Simulation summary

We ran PBEsol ΔSCF on r²SCAN+rVV10 geometries on a surface Si atom (bonded to 3 Si, and to O of the adsorbate; 0.4 Å below the adsorbate-free surface's top heavy atom) beside reacted AlMe2(OiPr) (split into C4H10AlO (on Si) and CH3 (on Si)) on clean Si(100)-p(2×2) with buckled dimers (coverage = 0.85/nm2) (remark: its lab check passed, but had no case like this; other products may be lower) and found that its core-level Si 2p3/2 binding energy (from the vacuum level of the adsorbate-free surface, calibrated to one measured line) is 105.23 eV and its core-level Si 2p3/2 binding-energy shift (relative to the substrate's own line) is 0.89 eV.